First-principles data

crystal	space group	functional	result
Y2ScCBi	P4/mmm	r²SCAN	average Bader volume of Y 16.9 Å^3; average Bader volume of Sc 13.3 Å^3; average Bader volume of C 19.6 Å^3; average Bader volume of Bi 44.5 Å^3
rhombohedral YMg₃Ni₇Rh	No. 160	r²SCAN	average Bader volume of Y 14.1 Å^3; average Bader volume of Mg 5.8 Å^3; average Bader volume of Ni 16.0 Å^3; average Bader volume of Rh 21.4 Å^3
rhombohedral ZrCo₃	No. 166	r²SCAN	average Bader volume of Zr 13.7 Å^3; average Bader volume of Co 13.2 Å^3
trigonal Mg₃Bi₂	-	r2SCAN+rVV10	average Bader volume of Mg 8.2 Å^3; average Bader volume of Bi 56.7 Å^3
tetragonal TiAg₄Zn₅	No. 123	r²SCAN	average Bader volume of Ti 12.4 Å^3; average Bader volume of Ag 17.6 Å^3; average Bader volume of Zn 14.5 Å^3
rhombohedral CuAsS₂	No. 148	r²SCAN	average Bader volume of Cu 15.3 Å^3; average Bader volume of As 20.7 Å^3; average Bader volume of S 24.7 Å^3
monoclinic Sc₂IrGe₂	No. 12	r²SCAN	average Bader volume of Sc 11.4 Å^3; average Bader volume of Ir 24.7 Å^3; average Bader volume of Ge 21.5 Å^3
tetragonal ScMg₂Sb	No. 123	r²SCAN	average Bader volume of Sc 15.3 Å^3; average Bader volume of Mg 13.0 Å^3; average Bader volume of Sb 45.4 Å^3
orthorhombic Sr₇ZrN₆	No. 60	r²SCAN	average Bader volume of Sr 19.8 Å^3; average Bader volume of Zr 13.1 Å^3; average Bader volume of N 22.2 Å^3
rhombohedral BaPt₂In	No. 166	r²SCAN	average Bader volume of Ba 28.0 Å^3; average Bader volume of Pt 27.3 Å^3; average Bader volume of In 21.0 Å^3
hexagonal Zr₂Rh₃Ge	No. 194	r²SCAN	average Bader volume of Zr 14.1 Å^3; average Bader volume of Rh 18.2 Å^3; average Bader volume of Ge 14.8 Å^3
orthorhombic Cs₄Ta₂S₁₁	No. 29	r2SCAN+rVV10	average Bader volume of Cs 37.5 Å^3; average Bader volume of Ta 12.0 Å^3; average Bader volume of S 29.8 Å^3